Calculations on Y$_3$MgIn$_2$ in Cmmm with r2SCAN yield a resistivity × MFP, worst axis of 46.2 ×10⁻¹⁶ Ω m². Calculations on HfPdIn in P-62m with r2SCAN yield a resistivity × MFP, worst axis of 219 ×10⁻¹⁶ Ω m². With r2SCAN, we obtain for Sr2Ga2Si in C2/m a resistivity × MFP, worst axis of 110 ×10⁻¹⁶ Ω m². Calculations on LaNi$_2$Au$_3$ in Imm2 with r2SCAN yield a resistivity × MFP, worst axis of 50.8 ×10⁻¹⁶ Ω m². With r2SCAN, we obtain for ScRh3Al2 in P-3m1 a resistivity × MFP, worst axis of 42.5 ×10⁻¹⁶ Ω m². With r2SCAN, we obtain for Pd$_5$PtZn$_6$ in Immm a resistivity × MFP, worst axis of 17.9 ×10⁻¹⁶ Ω m². Calculations on LaYCuSi$_3$ in Fmmm with r2SCAN yield a resistivity × MFP, worst axis of 35.0 ×10⁻¹⁶ Ω m². Calculations on Sc$_2$ZrAu$_4$Zn$_2$ in Amm2 with r2SCAN yield a resistivity × MFP, worst axis of 38.8 ×10⁻¹⁶ Ω m². With r2SCAN, we obtain for CrPdAl$_2$ in P4/mmm a resistivity × MFP, worst axis of 21.4 ×10⁻¹⁶ Ω m². Calculations on Sc$_4$SbPSe$_2$ in P2/m with r2SCAN yield a resistivity × MFP, worst axis of 24.7 ×10⁻¹⁶ Ω m². Calculations on DyAuSn in P6$_3$mc with r2SCAN yield a resistivity × MFP, worst axis of 176 ×10⁻¹⁶ Ω m². With r2SCAN, we obtain for Nb$_2$PdIn in Pmma a resistivity × MFP, worst axis of 26.8 ×10⁻¹⁶ Ω m². With r2SCAN, we obtain for La2Pd3PtGa4 in P-4m2 a resistivity × MFP, worst axis of 32.9 ×10⁻¹⁶ Ω m². With r2SCAN+rVV10, we obtain for Ag$_2$AlTeSe$_4$ in P1 a resistivity × MFP, worst axis of 109 ×10⁻¹⁶ Ω m². Calculations on ScNb$_2$Pd$_9$ in I4/mmm with r2SCAN yield a resistivity × MFP, worst axis of 32.3 ×10⁻¹⁶ Ω m². With r2SCAN+rVV10, we obtain for Ba2SrTe2 in P4/mbm a resistivity × MFP, worst axis of 201 ×10⁻¹⁶ Ω m².